monoclinic Cr3Se4 (0 0 1) surface, 17.2 Å film / DFT (PBEsol) (remark: doubtful: it includes the strain energy of another functional's geometry) / surface energy γ: 1.24 J/m^2
RuPt (11-20) surface in P-6m2, 6.8 Å film / DFT (PBEsol) / surface energy γ: 2.75 J/m^2
La2SbBi in R-3m, (11-20) surface, 4.6 Å film / DFT (PBEsol) / surface energy γ: 0.88 J/m^2
lanthanum aluminium oxide (1 0 0) surface in I4/mcm, 10.8 Å film / WC (remark: doubtful: it includes the strain energy of another functional's geometry) / surface energy γ: 1.61 J/m^2
Cd3HgZnTe5 (11-20) surface in R3m, 9.2 Å film / DFT (PBE) / surface energy γ: 0.17 J/m^2
CsI in Fm-3m, (110) surface, 16.7 Å film / DFT (PBEsol) / surface energy γ: 0.15 J/m^2
rutile tin(IV) oxide (0 0 1) surface in P4_2/mnm, 8.0 Å film / DFT (PBEsol) / surface energy γ: 2.07 J/m^2
TiVCo2Si2 in P21/m, (010) surface, 7.2 Å film / MACE-MPA-0 (machine-learned potential) / surface energy γ: 2.65 J/m^2
fcc titanium (0 0 1) surface, 12.3 Å film / DFT (PBE) / surface energy γ: 1.62 J/m^2; vs experiment: Ti (P63/mmc): mean surface energy = 1.7 J/m²
thallium gallium selenide (1 0 0) surface in I4/mcm, 3.9 Å film / DFT (PBE) (remark: doubtful: it includes the strain energy of another functional's geometry) / surface energy γ: 0.13 J/m^2
beta-trigermanium tetranitride (0001) surface in P6_3/m, 7.7 Å film / DFT (PBEsol) / surface energy γ: 2.16 J/m^2
Ti3Sn (0 0 1) surface in Cmcm, 4.7 Å film / DFT (PBE) (remark: doubtful: it includes the strain energy of another functional's geometry) / surface energy γ: 1.50 J/m^2
Ga3As2P (1 0 0) surface in I-4m2, 10.0 Å film / PET-OMAD-S (machine-learned potential) / surface energy γ: 0.71 J/m^2
stranskiite (CuZn2As2O8), (0 0 1)-oriented surface, 6.3 Å film / PBE+D3(BJ) (remark: doubtful: it includes the strain energy of another functional's geometry) / surface energy γ: 0.43 J/m^2
MoSiC2 (11-20) surface in P6_3mc, 7.8 Å film / PET-OMAD-S (machine-learned potential) / surface energy γ: 1.97 J/m^2
ZrTaIr2Si2 (1 0 0) surface in Pmn2_1, 7.7 Å film / DFT (r2SCAN) (remark: doubtful: it includes the strain energy of another functional's geometry) / surface energy γ: 2.79 J/m^2
rock salt hafnium(IV) carbide (0 0 1) surface, 4.6 Å film / DFT (PBE) (remark: doubtful: it includes the strain energy of another functional's geometry) / surface energy γ: 1.85 J/m^2; vs experiment: HfC (phase not stated): mean surface energy = 1.825 J/m² (1773 K, multiphase equilibrium)
NiPb3P4 (1 0 0) surface in I-42m, 8.9 Å film / DFT (PBE) / surface energy γ: 0.26 J/m^2
CrZn2Te3 in Imm2, (010) surface, 19.8 Å film / SevenNet-0 (machine-learned potential) / surface energy γ: 0.15 J/m^2
CoNiSi4 (0 0 1) surface in C2/m, 12.9 Å film / DFT (PBEsol) / surface energy γ: 2.04 J/m^2
In4Sn (0 1 0) surface in C2/m, 7.1 Å film / PET-OMAD-S (machine-learned potential) / surface energy γ: 0.45 J/m^2
In2AlN3 (1 0 0) surface in Cmc2_1, 5.1 Å film / DFT (PBE) / surface energy γ: 1.50 J/m^2
lutetium nickel borocarbide (1 0 0) surface in I4/mmm, 5.2 Å film / DFT (r2SCAN) (remark: doubtful: it includes the strain energy of another functional's geometry) / surface energy γ: 2.50 J/m^2
silicon(IV) oxide (1 0 0) surface in I4_1/amd, 7.0 Å film / r²SCAN+rVV10 (remark: doubtful: it includes the strain energy of another functional's geometry) / surface energy γ: 1.61 J/m^2; vs experiment: SiO2 (amorphous): mean surface energy = 0.27 J/m² (surface enthalpy)
MgCdZn2O4 (0 1 0) surface in Amm2, 7.9 Å film / DFT (PBEsol) / surface energy γ: 2.44 J/m^2
rock salt caesium fluoride (1 1 0) surface, 4.3 Å film / DFT (PBEsol) / surface energy γ: 0.20 J/m^2
WC-type molybdenum monocarbide (11-20) surface, 5.8 Å film / DFT (r2SCAN) (remark: doubtful: it includes the strain energy of another functional's geometry) / surface energy γ: 3.55 J/m^2
TiRuGe (0 0 1) surface in P4/nmm, 18.2 Å film / revPBE / surface energy γ: 0.83 J/m^2
Cd2SSe (11-20) surface in R3m, 6.3 Å film / PBE+D3(BJ) (remark: doubtful: it includes the strain energy of another functional's geometry) / surface energy γ: 0.60 J/m^2
hawleyite (cadmium monosulfide), (1 1 0)-oriented surface, 12.4 Å film / DFT (PBEsol) / surface energy γ: 0.42 J/m^2
Al2AsSb (11-20) surface in R3m, 10.4 Å film / revTPSS (remark: doubtful: it includes the strain energy of another functional's geometry) / surface energy γ: 0.58 J/m^2
HgInAlO4 (11-20) surface in R3m, 6.7 Å film / MACE-MPA-0 (machine-learned potential) / surface energy γ: 0.56 J/m^2